r2SCAN run on Mg3Co5Ni4B6 (P2) finished: net magnetic moment = 0.00 μB per atom
r2SCAN+D4 run on CSCl6 (P-1) finished: net magnetic moment = 0.00 μB per atom
r2SCAN+rVV10 run on Cs3ReO5 (Cmcm) finished: net magnetic moment = 0.00 μB per atom
r2SCAN run on MnWN2 (P63/mmc, No. 194) finished: net magnetic moment = 0.00 μB per atom
r2SCAN run on Y2CdO4 (Fd-3m, No. 227) finished: net magnetic moment = 0.00 μB per atom
PBE run on Pb2WO5 (C2/m, No. 12) finished: net magnetic moment = 0.00 μB per atom
PBE run on Ba3Rh4Sn4 (I-43m) finished: net magnetic moment = 0.00 μB per atom
r2SCAN run on BaCa3Si2O8 (P-3m1, No. 164) finished: net magnetic moment = 0.00 μB per atom
r2SCAN+rVV10 run on CsMgFeS3 (C2/m) finished: net magnetic moment = 0.00 μB per atom
r2SCAN+rVV10 run on La2InTe4Cl (Pbam, No. 55) finished: net magnetic moment = 0.00 μB per atom
r2SCAN run on α-MoSi2 (I4/mmm, No. 139) finished: net magnetic moment = 0.00 μB per atom
PBE run on Hf3ZrN4 (Pm-3m, No. 221) finished: net magnetic moment = 0.00 μB per atom